First-principles data

| Crystal | Space group | Case | Theory | Remark | Result |
|---|---|---|---|---|---|
| WMoSTe$_{3}$ | Cm | Ta$_\text{W}$ center, 1 in 4 | DFT (r2SCAN) | - | calculated E$_{LUMO}$ − E$_{HOMO}$ 0.000 eV |
| TiCoP | Pnma | (0 1 0) face, 5.3 Å film | HSEsol | - | average DOS within approximately ±0.2 eV of the Fermi level 0.421 states/eV per atom |
| SrNiAl$_{2}$ | R3m | (11$\bar{2}$0) face, 10.5 Å film | vdW-DF-cx | doubtful: it includes the strain energy of another functional's geometry | E$_{surf}$ 1.16 J/m^2 |
| SeS | P1 | As substituting for Se (site 1 of 3), 1 in 12 | rVV10 | - | unit cell dimension a 4.147 Å; cell parameter along the b axis 4.166 Å; lattice parameter c 9.767 Å; ⟨d$_{NN}$⟩ (dopant site, 2-fold coordination) 2.455 Å; relative variation of the volume per atom -1.385 % |